Crystal, Space group, experiment, Functional, Result
UTe2I2, C2/m, -, r²SCAN+rVV10 shifted to the HSE06 gap, refractive index at 589 nm (along b) 2.44; refractive index at 589 nm (at 50° from c) 2.46; refractive index at 589 nm (at 28° from a) 3.42
Rb4BiPu3Se8, R-3m, -, r²SCAN+rVV10 shifted to the HSE06 gap, refractive index at 589 nm (across c) 2.56; refractive index at 589 nm (along c) 2.25
C13H20O4, C2, -, r²SCAN+rVV10 shifted to the HSE06 gap, refractive index at 589 nm (at 20° from a) 1.57; refractive index at 589 nm (at 34° from c) 1.58; refractive index at 589 nm (along b) 1.58
C14H14BrNO5, P21, -, r²SCAN+rVV10 shifted to the HSE06 gap, refractive index at 589 nm (along b) 1.63; refractive index at 589 nm (at 15° from a) 1.72; refractive index at 589 nm (at 11° from c) 1.89
MnAmSbO6, P-31c, -, r²SCAN+U shifted to the HSE06 gap, refractive index at 589 nm (across c) 2.48; refractive index at 589 nm (along c) 2.53
LiLa(CN2)2, P2_1/m, -, r²SCAN shifted to the HSE06 gap, refractive index at 589 nm (along b) 1.83; refractive index at 589 nm (at 30° from a) 2.10; refractive index at 589 nm (at 41° from c) 2.33
LiAcOI2, P4/nmm, -, r²SCAN shifted to the HSE06 gap + spin-orbit coupling, refractive index at 589 nm (across c) 2.11; refractive index at 589 nm (along c) 2.08
ZnIn2CrO6, P1, -, r²SCAN+U shifted to the HSE06 gap, refractive index at 589 nm (at 23° from c) 2.22; refractive index at 589 nm (at 60° from b) 2.32; refractive index at 589 nm (at 31° from a) 2.59
CsNa3TiO4, P-1, -, r²SCAN shifted to the HSE06 gap, refractive index at 589 nm (at 31° from b) 1.74; refractive index at 589 nm (at 25° from c) 1.75; refractive index at 589 nm (nearly perpendicular to the bc plane) 1.76
Rb2(O2)F6, P1, -, r²SCAN shifted to the HSE06 gap, refractive index at 589 nm (at 7° from a) 1.43; refractive index at 589 nm (at 10° from b) 1.93; refractive index at 589 nm (nearly perpendicular to the ab plane) 2.53
TlSrCeCl6, P-31c, -, r²SCAN+U shifted to the HSE06 gap, refractive index at 589 nm (across c) 1.64; refractive index at 589 nm (along c) 1.61
urusovite CuAlO(AsO4), -, "refractive index 1.672 (at 589 nm, least principal value)", r²SCAN shifted to the HSE06 gap, refractive index at 589 nm (at 38° from c) 1.64; refractive index at 589 nm (at 49° from a) 1.72; refractive index at 589 nm (along b) 1.75
TlNpH2Br8, P-1, -, r²SCAN+rVV10 shifted to the HSE06 gap, refractive index at 589 nm (at 34° from b) 2.25; refractive index at 589 nm (at 47° from a) 2.35; refractive index at 589 nm (at 57° from a) 2.47
ScCrAsO6, P42nm, -, r²SCAN+U shifted to the HSE06 gap, refractive index at 589 nm (across c) 2.99; refractive index at 589 nm (along c) 2.64
Cs3NbF8, P6_3mc, -, r²SCAN shifted to the HSE06 gap, refractive index at 589 nm (across c) 1.55; refractive index at 589 nm (along c) 1.56
AsPS3, Ima2, -, r²SCAN+rVV10 shifted to the HSE06 gap, refractive index at 589 nm (along a) 2.04; refractive index at 589 nm (along b) 2.36; refractive index at 589 nm (along c) 2.68
Rb2Na2CdP2, R-3m, -, r²SCAN+rVV10 shifted to the HSE06 gap, refractive index at 589 nm (across c) 2.57; refractive index at 589 nm (along c) 3.22
C12H12Br2MnN4O2, C2/c, -, r²SCAN+rVV10 shifted to the HSE06 gap, refractive index at 589 nm (nearly perpendicular to the ab plane) 1.79; refractive index at 589 nm (along b) 1.89; refractive index at 589 nm (at 3° from a) 2.04
ZrSnF6, Cmme, -, r²SCAN+rVV10 shifted to the HSE06 gap, refractive index at 589 nm (along a) 1.79; refractive index at 589 nm (along b) 1.77; refractive index at 589 nm (along c) 1.74
K3Ir2H9, P6_3/mmc, -, r²SCAN shifted to the HSE06 gap, refractive index at 589 nm (across c) 1.78; refractive index at 589 nm (along c) 1.99
Li3HoBi2S6, C2/m, -, r²SCAN shifted to the HSE06 gap, refractive index at 589 nm (perpendicular to the ab plane) 2.91; refractive index at 589 nm (along a) 3.11; refractive index at 589 nm (along b) 3.11
C11H11NO3S, P-1, -, r²SCAN+rVV10 shifted to the HSE06 gap, refractive index at 589 nm (at 17° from b) 1.59; refractive index at 589 nm (at 35° from a) 1.89; refractive index at 589 nm (at 25° from c) 2.04
Sr8Sb4OF2, I4/mmm, -, r²SCAN+rVV10 shifted to the HSE06 gap, refractive index at 589 nm (across c) 3.07; refractive index at 589 nm (along c) 2.98
BaMnO2Se, Cmcm, -, r²SCAN shifted to the HSE06 gap, refractive index at 589 nm (along a) 2.38; refractive index at 589 nm (along b) 2.65; refractive index at 589 nm (along c) 2.61
(H3O)Cl·H2O, P2_1/c, -, r²SCAN+rVV10 shifted to the HSE06 gap, refractive index at 589 nm (at 3° from a) 1.56; refractive index at 589 nm (along b) 1.58; refractive index at 589 nm (nearly perpendicular to the ab plane) 1.59
K2SrGeCl6, R3, -, r²SCAN+rVV10 shifted to the HSE06 gap, refractive index at 589 nm (across c) 1.81; refractive index at 589 nm (along c) 1.79
RbAgTcCl6, P-31c, -, r²SCAN+rVV10 shifted to the HSE06 gap, refractive index at 589 nm (across c) 2.02; refractive index at 589 nm (along c) 1.87
KBe2MoF8, R-3, -, r²SCAN+U shifted to the HSE06 gap, refractive index at 589 nm (across c) 1.47; refractive index at 589 nm (along c) 1.48
Cd2SiAs4, Pnma, -, r²SCAN shifted to the HSE06 gap, refractive index at 589 nm (along a) 3.94; refractive index at 589 nm (along b) 3.78; refractive index at 589 nm (along c) 4.41
RbLiTeO3·2H2O, P1, -, r²SCAN shifted to the HSE06 gap, refractive index at 589 nm (at 24° from a) 1.61; refractive index at 589 nm (at 12° from c) 1.67; refractive index at 589 nm (nearly perpendicular to the ac plane) 1.69
AgGaP2O7, P2_1/c, -, r²SCAN shifted to the HSE06 gap, refractive index at 589 nm (at 35° from c) 1.69; refractive index at 589 nm (along b) 1.69; refractive index at 589 nm (at 54° from a) 1.70
Rb2SrZrSe4, P2/m, -, r²SCAN+rVV10 shifted to the HSE06 gap, refractive index at 589 nm (at 42° from c) 2.46; refractive index at 589 nm (along b) 2.74; refractive index at 589 nm (at 26° from a) 2.81